* SnGeSiSe6 (space group P2): GGA-PBE volume 37 Å³/atom
* SrGaGeH (space group P3m1), +1% biaxial strain in the (10-10) plane: r²SCAN lowest optical phonon at the zone centre (negative if imaginary) 111.2 cm⁻¹
* CPb2O6 (space group C2): revPBE energy of formation -0.6 eV/atom
* Sn2Cu3Ag3 (space group Pmm2), -3% equibiaxial strain in (001), other strain components zero: DFT-LDA calculated band gap 0.0 eV
* PtCo2Ir (space group C2/m), +2% equibiaxial strain in (001), other strain components zero: GGA-PBEsol net moment 1.1 μB/atom
* TlYOSe (space group Pmm2), +1.6% (010) biaxial strain: B3LYP calculated band gap 1.6 eV
* SO2 (space group P41212): r²SCAN+D3(BJ) calculated band gap 3.0 eV
* Al11Ga (space group Amm2): RPBE volume 17 Å³/atom
* ordered Zr0.25Ti0.75O2 (space group C222), +1.5% strain applied along the [010] axis: PBEsol+U volume 12 Å³/atom
* Ta2O5 (space group I4/mmm): MACE-MPA-0+D3(BJ) (machine-learned potential) energy relative to the Pbam structure 65.61 meV/atom
* NbMoW2Se8 (space group P3m1), at 4 GPa: GFN1-xTB (tight binding) density of states within about 0.4 eV of the Fermi level 0.295 states/eV per atom
* Ge3Si (space group P-6m2), +1.5% uniaxial strain along [0001]: Tersoff (force field) energy relative to the unstrained cell 2.313 meV/atom, uniaxial stress, positive in tension 2.288 GPa
* ordered Sn0.25Ge0.75 (space group P3m1): DFT-LDA volume 25 Å³/atom
* Ga4InAs2Sb3 (space group I-4m2), +0.8% (001) biaxial strain: PET-OMAD-S+D3(BJ) (machine-learned potential) energy relative to the unstrained cell 0.737 meV/atom, mean in-plane stress, positive in tension 0.554 GPa
* Pb3SnTi2O9 (space group Cm), +0.5% uniaxial strain along [010]: LDA+U (remark: doubtful: the cell may not be fully relaxed) hole mass (harmonic mean over directions) 0.584 m_e
* YSc2N3 (space group I4/mmm): GGA-PBE volume 13 Å³/atom
* ordered Mg0.5Zn0.5Te (space group R-3m): r²SCAN density of states within about 0.2 eV of the Fermi level 0.165 states/eV per atom, mean Fermi velocity 4.040 10⁵ m/s
* SnVS4 (space group P-3m1): GGA-PBE (remark: doubtful: it includes the strain energy of another functional's geometry) energy of formation -0.5 eV/atom
* Pt3Ge (space group Fm-3m), at 15 GPa: GGA-PBEsol density of states within about 0.2 eV of the Fermi level 0.535 states/eV per atom, mean Fermi velocity 6.728 10⁵ m/s, elastic constant C11 284.0 GPa, elastic constant C12 311.4 GPa, elastic constant C44 25.91 GPa
* NiCoRu2Si8 (space group Cm): GGA-PBE (remark: doubtful: it includes the strain energy of another functional's geometry) energy of formation -0.4 eV/atom
* TiWO5 (space group Amm2): BLYP density of states within about 0.2 eV of the Fermi level 0.091 states/eV per atom
* Sn2MgCd3O8 (space group Pm), -2% (100) biaxial strain: PW91 (remark: doubtful) hole mass (harmonic mean over directions) 2.719 m_e
* hafnium germanate (space group Cmmm), +0.75% strain applied along the [010] axis: GGA-PBE lattice constant a 6.568 Å, lattice constant b 6.750 Å, lattice constant c 3.069 Å, density 7.692 g/cm³, mean distance to the nearest neighbour 1.961 Å, shortest distance from Ge to its first shell of neighbours 1.918 Å
* ordered Sc0.5In0.5N (space group Cm): MACE-MPA-0 (machine-learned potential) volume 15 Å³/atom